| crystal | symmetry | method | result |
|---|---|---|---|
| Y3Al11 | #71 | r²SCAN | unscreened plasma energy of the conduction electrons 4.03 eV; minimum unscreened plasma energy over polarizations 3.80 eV; position of the lowest plasmon resonance 14.56 eV; negative of the ratio of the real to the imaginary part of the permittivity at 633 nm 0.21; solar absorptance α_s (opaque) 32 %; daylight transmittance of a 10 nm film 14 % |
| C8H12N2O8Zn | P21/c | r2SCAN+rVV10 | bulk modulus divided by modulus of rigidity 2.51; P-wave velocity V_P 4.35 km s⁻¹; transverse speed of sound 2.22 km s⁻¹; average speed of sound 2.49 km s⁻¹; θ_D 356 K; minimum lattice thermal conductivity κ_min 1.1 W/(m·K) |